BiK2ScSe4 [P2/m] by r²SCAN+rVV10 → average Bader volume of K 21.3 Å3, average Bader volume of Bi 23.2 Å3, average Bader volume of Sc 11.3 Å3, average Bader volume of Se 36.5 Å3
Ga2Mg4Pd [Cmmm] by DFT (r2SCAN) → average Bader volume of Mg 7.4 Å3, average Bader volume of Pd 34.7 Å3, average Bader volume of Ga 33.5 Å3
CoN4Na2O12 [P21/c] by r²SCAN+U → average Bader volume of Na 8.8 Å3, average Bader volume of Co 10.0 Å3, average Bader volume of N 5.8 Å3, average Bader volume of O 15.4 Å3
K2ZnSbH [P21/m] by r²SCAN+rVV10 → average Bader volume of K 24.1 Å3, average Bader volume of Zn 21.7 Å3, average Bader volume of Sb 55.0 Å3, average Bader volume of H 16.5 Å3
Ag2F8Sr [I422] by DFT (r2SCAN) → average Bader volume of Ag 14.2 Å3, average Bader volume of Sr 16.5 Å3, average Bader volume of F 15.5 Å3
CrKO7V2 [P2/c] by r²SCAN+U → average Bader volume of K 18.8 Å3, average Bader volume of Cr 7.6 Å3, average Bader volume of V 6.6 Å3, average Bader volume of O 13.2 Å3
LaAuGe [P-6m2] by DFT (r2SCAN) → average Bader volume of La 22.5 Å3, average Bader volume of Au 27.0 Å3, average Bader volume of Ge 22.9 Å3
Ba4O12SrU3 [C2] by r²SCAN+U → average Bader volume of Ba 24.8 Å3, average Bader volume of Sr 15.8 Å3, average Bader volume of U 15.8 Å3, average Bader volume of O 15.5 Å3
AlMg2Rh4Si [P4/mmm] by DFT (r2SCAN) → average Bader volume of Mg 4.7 Å3, average Bader volume of Rh 20.1 Å3, average Bader volume of Al 6.0 Å3, average Bader volume of Si 12.0 Å3
C6H13N15O5 [P-1] by r²SCAN+rVV10 → average Bader volume of C 5.1 Å3, average Bader volume of H 2.8 Å3, average Bader volume of O 16.3 Å3, average Bader volume of N 12.7 Å3
Se2SnZr [R-3m] by r²SCAN+rVV10 → average Bader volume of Zr 13.5 Å3, average Bader volume of Sn 33.7 Å3, average Bader volume of Se 29.3 Å3
Co3CrTa2 [R-3m] by DFT (r2SCAN) → average Bader volume of Ta 14.9 Å3, average Bader volume of Cr 11.1 Å3, average Bader volume of Co 12.6 Å3